Computed values

With r2SCAN meta-GGA, we obtain for MnO [R3m] a magnetic moment of 0.00 μB/atom.
Calculations on FeTl3 [P42/mnm] with PBEsol+SOC yield a magnetic moment of 0.59 μB/atom.
With r2SCAN+rVV10, we obtain for Mn2Pb3Se2Te3 [R3m] (remark: not the ground state) a magnetic moment of 1.00 μB/atom.
Calculations on TiSn [P6/mmm] with WC yield a magnetic moment of 0.07 μB/atom.
With r2SCAN meta-GGA, we obtain for NiC₂N₂SeS [Cm] (-1.5% [010] uniaxial strain) a magnetic moment of 0.29 μB/atom.
Calculations on NbAgCo₄ [F4̄3m] with DFT-LDA (remark: doubtful) yield a magnetic moment of 0.20 μB/atom.
With rMS-RPBEl, we obtain for V₄SiSe₈ [F4̄3m] a magnetic moment of 0.31 μB/atom.
Calculations on Hf3Co6Al2In [Immm] with DFT (PBEsol) yield a magnetic moment of 0.25 μB/atom.